Calculated properties

Q: What does r2SCAN give for CsAsO₂ (space group Ama2, No. 40)?
A: The heat of formation is -1.6 eV atom⁻¹.

Q: What does r2SCAN give for TlPb₆S₇ (space group R-3, No. 148)?
A: The heat of formation is -0.6 eV atom⁻¹.

Task: estimate the r2SCAN result for KCu₂Si (space group R-3m, No. 166).
Answer: heat of formation -0.1 eV atom⁻¹

In experiments on SbI3 (R-3), the formation enthalpy is -95.4 kJ/mol (298 K).
Task: estimate the r2SCAN+D4 result for SbI₃ (space group Pnma, No. 62).
Answer: heat of formation -0.3 eV atom⁻¹

Q: What does r2SCAN+rVV10 give for LiFeSe₂ (space group I-42d, No. 122)?
A: The heat of formation is -0.8 eV atom⁻¹.

Q: What does r2SCAN give for ZrOsSb (space group F-43m, No. 216)?
A: The heat of formation is -0.5 eV atom⁻¹.

Q: What does PBEsol give for BaIn₃Al (space group I4mm, No. 107)?
A: The heat of formation is -0.4 eV atom⁻¹.

In the lab, Ag2WO4 (phase not stated) shows a formation enthalpy of -221.2 kcal/mol, or -1.37 eV/atom (298 K).
Q: What does r2SCAN give for Ag2WO4 (space group Cc)?
A: The heat of formation is -1.4 eV atom⁻¹.

Task: estimate the r2SCAN result for Na₂RuONCl₅ (space group Pmn2₁, No. 31).
Answer: heat of formation -1.2 eV atom⁻¹

Q: What does r2SCAN+rVV10 give for Na2SiAs2 (space group Ibam)?
A: The heat of formation is -0.5 eV atom⁻¹.

Q: What does r2SCAN give for YSe (space group P6₃/mmc, No. 194)?
A: The heat of formation is -1.9 eV atom⁻¹.

Task: estimate the r2SCAN+rVV10 result for Ca₂CuZn₂P₃ (space group P6₃/mmc, No. 194).
Answer: heat of formation -0.9 eV atom⁻¹

Q: What does r2SCAN give for NaSbSe₂ (space group R-3m, No. 166)?
A: The heat of formation is -0.7 eV atom⁻¹.

Task: estimate the PBE result for Y₂MgNi₂ (space group Cmmm, No. 65).
Answer: heat of formation -0.4 eV atom⁻¹

Q: What does r2SCAN+rVV10 give for BaB₂S₄ (space group I422, No. 97)?
A: The heat of formation is -1.1 eV atom⁻¹.

Q: What does r2SCAN+rVV10 give for Tl₄CdBr₆ (space group Im-3m, No. 229)?
A: The heat of formation is -0.9 eV atom⁻¹.